Calculated properties

r2SCAN gives VCr2PtN in P4/mmm a lightness in the CIE L*a*b* color space of 79, an a* of -1, a b* coordinate in CIELAB colour space of -1 and a chroma C* of 1.

r2SCAN predicts that Zn6PdZr2 in P-3m1 has a lightness in the CIE L*a*b* color space of 78, an a* of 3, a b* coordinate in CIELAB colour space of 2 and a chroma C* of 3.

r2SCAN predicts that Pd3S2 in R32 has a lightness in the CIE L*a*b* color space of 80, an a* of 2, a b* coordinate in CIELAB colour space of 5 and a chroma C* of 5.

r2SCAN predicts that SnNi9Sc2 in P4/mmm has a lightness in the CIE L*a*b* color space of 83, an a* of -2, a b* coordinate in CIELAB colour space of 8 and a chroma C* of 8.